Simulation summary

A Nb-on-vanadium substitution (Nb_V) (6-fold site) in rhombohedral V₇Ni₆ (R3̄m, rhombohedral) (1 in 28) was studied in HSE06, where its density of states within about 0.4 eV of the Fermi energy equals 0.832 states/eV per atom.
Neutral antisite Ag on the Al sublattice (Ag_Al) in rhombohedral Sc₄Ag₂ZnAl (R3̄m, rhombohedral) (32-atom cell) was studied in HSE06, where its density of states within about 0.4 eV of the Fermi energy equals 0.544 states/eV per atom.
Within r2SCAN, an In-on-Ge substitution (In_Ge) in tetragonal Mg₂Co₂Ge (P4/mbm, tetragonal) (25% In) is found to have a density of states within about 0.4 eV of the Fermi energy of 0.593 states/eV per atom.
Within PBEsol, a Fe-on-Co substitution (Fe_Co) in tetragonal CoNi₃Al₄ (P4/mmm, tetragonal) (1 in 8) is found to have a density of states within about 0.4 eV of the Fermi energy of 0.515 states/eV per atom, a DOS spin polarization near E_F of -0.18 %, a M_tot per cell of 3.179 μ_B and a maximum local spin moment of 0.495 μ_B.